DFT results

With PBEsol, we obtain for CdSb2 (P-3m1) a density of states within about 0.2 eV of the Fermi level of 0.411 states/eV per atom and a mean Fermi velocity of 8.838 10⁵ m/s.

With r2SCAN+D3(BJ)-ATM, we obtain for ordered Ti2Sn0.5Si0.5C (No. 187) (uniaxial strain ε = -1% along [11-20]) a density of states within about 0.2 eV of the Fermi level of 0.389 states/eV per atom, an energy relative to the unstrained cell of 1.154 meV/atom and a uniaxial stress, positive in tension of -2.675 GPa.

With HSE06, we obtain for ordered Mg0.5Zn0.5Ag (No. 123) a density of states within about 0.2 eV of the Fermi level of 0.248 states/eV per atom.

Calculations on Mo2TiZr2N5 (molybdenum titanium zirconium nitride) (No. 160) with PBEsol yield a density of states within about 0.2 eV of the Fermi level of 0.498 states/eV per atom.

Calculations on BaPbTa2S6 (P4/mmm) with r2SCAN+rVV10 (remark: doubtful) yield a density of states within about 0.2 eV of the Fermi level of 0.298 states/eV per atom.

With LAK, we obtain for the Ta-W compound TaW7 (No. 123) a density of states within about 0.2 eV of the Fermi level of 0.300 states/eV per atom.

Calculations on the Zr-Pd-Mn-Al compound Zr2PdMn3Al2 (No. 156) ((10-10) biaxial strain, ε = -0.8%) with r²SCAN yield a density of states within about 0.2 eV of the Fermi level of 0.454 states/eV per atom, a spin polarisation near the Fermi level of -28.85 % and a largest spin moment on one atom of 3.878 μB.

With LDA, we obtain for Zr2C (zirconium carbide) (No. 164) a density of states within about 0.2 eV of the Fermi level of 0.704 states/eV per atom and a mean Fermi velocity of 2.871 10⁵ m/s.